r2SCAN+rVV10 predicts that amorphous Hf35Ti34Sc31 oxide (remark: a learned potential made the glass; this method failed its lab check; its conductivities tend to be low) has a k_AF (T = 600 K) of 1.19 W/(m K).
r2SCAN+rVV10 gives amorphous hafnium titanium lanthanum oxide (Ti/(Hf+Ti+La) = 0.2, La/(Hf+Ti+La) = 0.17) (remark: a learned potential made the glass; this method failed its lab check; its conductivities tend to be low) a k_AF (T = 600 K) of 0.939 W/(m K).
r2SCAN+rVV10 predicts that amorphous SiN (atomic ratio Si:N = 88:12, mass density 2.424 g cm⁻³) (remark: a learned potential made the glass; this method failed its lab check; its conductivities tend to be low) has a k_AF (T = 600 K) of 0.863 W/(m K).
r2SCAN+rVV10 gives amorphous Te-Sb-As (38 at.% Sb and 20 at.% As, balance Te) (remark: a learned potential made the glass; this method failed its lab check; its conductivities tend to be low) a k_AF (T = 600 K) of 0.154 W/(m K).
r2SCAN+rVV10 predicts that amorphous gallium germanium oxide (Ge/(Ga+Ge) = 0.3) (remark: a learned potential made the glass; this method failed its lab check; its conductivities tend to be low) has a k_AF (T = 600 K) of 0.899 W/(m K).
r2SCAN+rVV10 predicts that amorphous Si₀.₃₄C₀.₃N₀.₃₆:H (50 at.% H, mass density 1.943 g cm⁻³) (remark: a learned potential made the glass; this method failed its lab check; its conductivities tend to be low) has a k_AF (T = 600 K) of 0.948 W/(m K).
r2SCAN+rVV10 gives amorphous B₀.₅N₀.₅:H (24 at.% H, mass density 3.210 g cm⁻³) (remark: a learned potential made the glass; the glass is under strong stress; this method failed its lab check; its conductivities tend to be low) a k_AF (T = 100 K) of 0.501 W/(m K), a k_AF (T = 150 K) of 0.975 W/(m K), a k_AF (T = 200 K) of 1.45 W/(m K), a k_AF (T = 250 K) of 1.88 W/(m K), a k_AF (T = 400 K) of 2.83 W/(m K) and a k_AF (T = 500 K) of 3.22 W/(m K).
r2SCAN+rVV10 predicts that amorphous Al68Si32 oxynitride with 31% N (remark: a learned potential made the glass; this method failed its lab check; its conductivities tend to be low) has a k_AF (T = 100 K) of 0.531 W/(m K), a k_AF (T = 150 K) of 0.845 W/(m K), a k_AF (T = 200 K) of 1.08 W/(m K), a k_AF (T = 250 K) of 1.26 W/(m K), a k_AF (T = 400 K) of 1.56 W/(m K) and a k_AF (T = 500 K) of 1.66 W/(m K).
r2SCAN+rVV10 gives amorphous Se-Sb-Ag-Ge (25 at.% Sb, 7 at.% Ag and 7 at.% Ge, balance Se) (remark: a learned potential made the glass; this method failed its lab check; its conductivities tend to be low) a k_AF (T = 100 K) of 0.150 W/(m K), a k_AF (T = 150 K) of 0.159 W/(m K), a k_AF (T = 200 K) of 0.163 W/(m K), a k_AF (T = 250 K) of 0.165 W/(m K), a k_AF (T = 400 K) of 0.167 W/(m K) and a k_AF (T = 500 K) of 0.167 W/(m K).
r2SCAN+rVV10 gives amorphous Si45As25Se30 (remark: a learned potential made the glass; this method failed its lab check; its conductivities tend to be low) a k_AF (T = 100 K) of 0.177 W/(m K), a k_AF (T = 150 K) of 0.198 W/(m K), a k_AF (T = 200 K) of 0.209 W/(m K), a k_AF (T = 250 K) of 0.216 W/(m K), a k_AF (T = 400 K) of 0.224 W/(m K) and a k_AF (T = 500 K) of 0.226 W/(m K).
r2SCAN+rVV10 gives amorphous indium aluminum silicon tin oxide (Al/(In+Al+Si+Sn) = 0.23, Si/(In+Al+Si+Sn) = 0.2, Sn/(In+Al+Si+Sn) = 0.19) (remark: a learned potential made the glass; this method failed its lab check; its conductivities tend to be low) a k_AF (T = 100 K) of 0.384 W/(m K), a k_AF (T = 150 K) of 0.519 W/(m K), a k_AF (T = 200 K) of 0.615 W/(m K), a k_AF (T = 250 K) of 0.682 W/(m K), a k_AF (T = 400 K) of 0.792 W/(m K) and a k_AF (T = 500 K) of 0.826 W/(m K).
r2SCAN+rVV10 gives amorphous aluminum zirconium titanium oxide (Al₀.₇₆Zr₀.₁₉Ti₀.₀₅O₁.₆₂) (remark: a learned potential made the glass; this method failed its lab check; its conductivities tend to be low) a k_AF (T = 600 K) of 1.59 W/(m K).